Computed values

At the r2SCAN meta-GGA level, GaAlN2 in P3m1 shows a bulk modulus of 205 GPa.
At the PET-OMat-S (machine-learned potential) level, ordered BaSe0.5S0.5 in P4/mmm shows a bulk modulus of 37 GPa.
According to PET-MAD-S 1.6 (machine-learned potential), Ru4NbTaTi2 in P4/mmm has a bulk modulus of 163 GPa.
According to PET-MAD-S 1.6 (machine-learned potential), Ta2HfC3 in P-3m1 has a bulk modulus of 246 GPa.